Calculated properties

[MACE-MPA-0 (machine-learned potential)] tetragonal UReO6 in P4/mmm: mixing enthalpy with respect to Pm-3m UO3 and Pm-3m ReO3 = 82.95 meV atom⁻¹